TbNi9In2 (space group P4/mbm) by PBE → unit-cell parameter a 8.222 Å, unit cell dimension c 4.836 Å; vs measured: a = 8.212, c = 4.821 Å (YNi9In2 type)